Simulation summary

[r²SCAN+U] GdAl0.75V0.25O3 in Pnma, randomly substituted solid solution: average first-neighbour V–O interatomic distance = 1.99 Å, average first-neighbour Al–O interatomic distance = 1.92 Å
[r2SCAN] Ti3Al0.75In0.25C in Pm-3m, random alloy: average first-neighbour Ti–Al interatomic distance = 2.94 Å, average first-neighbour Ti–In interatomic distance = 3.00 Å
[r²SCAN+rVV10] Mn0.5Pb0.5Se in Fm-3m, randomly substituted solid solution: average first-neighbour Pb–Se interatomic distance = 3.04 Å, average first-neighbour Mn–Se interatomic distance = 2.82 Å
[r2SCAN] V0.5Nb0.5Al3 in I4/mmm, randomly substituted solid solution: average first-neighbour Nb–Al interatomic distance = 2.80 Å, average first-neighbour V–Al interatomic distance = 2.76 Å
[r2SCAN] RuAl0.5Ga0.5 in Pm-3m, random alloy: average first-neighbour Ru–Al interatomic distance = 2.59 Å, average first-neighbour Ru–Ga interatomic distance = 2.59 Å
[r²SCAN+rVV10] Mg0.938Ag0.062Te in P63mc, random alloy: average first-neighbour Mg–Te interatomic distance = 2.79 Å, average first-neighbour Ag–Te interatomic distance = 2.77 Å
[r2SCAN] AgAl0.5Ga0.5O2 in R-3m, randomly substituted solid solution: average first-neighbour Ga–O interatomic distance = 1.99 Å, average first-neighbour Al–O interatomic distance = 1.92 Å
[r2SCAN] LiNb0.25Ta0.75O3 in R3c, random alloy: average first-neighbour Nb–O interatomic distance = 2.00 Å, average first-neighbour Ta–O interatomic distance = 1.99 Å
[r²SCAN+U] Mg0.875Ni0.125TiO3 in R-3, randomly substituted solid solution: average first-neighbour Ni–O interatomic distance = 2.09 Å, average first-neighbour Mg–O interatomic distance = 2.10 Å
[r²SCAN+rVV10] AgInSe1.8Te0.2 in I-42d, randomly substituted solid solution: average first-neighbour Ag–Te interatomic distance = 2.76 Å, average first-neighbour Ag–Se interatomic distance = 2.64 Å, average first-neighbour In–Te interatomic distance = 2.77 Å, average first-neighbour In–Se interatomic distance = 2.60 Å
[r²SCAN+rVV10] Cu0.75Ag0.25AlTe2 in I-42d, random alloy: average first-neighbour Cu–Te interatomic distance = 2.58 Å, average first-neighbour Ag–Te interatomic distance = 2.74 Å
[r2SCAN] W0.733Mo0.267C in P-6m2, random alloy: average first-neighbour W–C interatomic distance = 2.20 Å, average first-neighbour Mo–C interatomic distance = 2.20 Å
[r2SCAN] V0.25Mo0.75P4 in C2/c, random alloy: average first-neighbour V–P interatomic distance = 2.42 Å, average first-neighbour Mo–P interatomic distance = 2.44 Å
[r2SCAN] Cu2Zn0.333Mg0.667SiSe4 in Pmn21, random alloy: average first-neighbour Zn–Se interatomic distance = 2.49 Å, average first-neighbour Mg–Se interatomic distance = 2.58 Å
[r²SCAN+rVV10] ZrS0.333Se2.667 in P21/m, randomly substituted solid solution: average first-neighbour Zr–Se interatomic distance = 2.80 Å, average first-neighbour Zr–S interatomic distance = 2.74 Å, mean nearest-neighbour Se–Se distance = 2.35 Å, average first-neighbour Se–S interatomic distance = 2.22 Å, mean nearest-neighbour S–S distance = 2.08 Å
[r²SCAN+rVV10] Zr0.257Hf0.743S2 in P-3m1, randomly substituted solid solution: average first-neighbour Hf–S interatomic distance = 2.54 Å, average first-neighbour Zr–S interatomic distance = 2.56 Å